Computed values

SrHfO3 perovskite (2 Gd_Sr + 1 Sr vacancy per 8 f.u.), lowest arrangement found, stress-free, space group Pm, pseudocubic axes a ≤ b ≤ c / LDA (remark: not checked against measurements; includes local shifts around the defects) / average a-axis polar displacement of hafnium atoms: 0.034 angstrom / polar displacement parallel to b averaged over hafnium sites: 0.000 angstrom / average polar shift of Hf in the c direction: 0.035 angstrom / P_ionic from formal oxidation states: 12.2 μC/cm²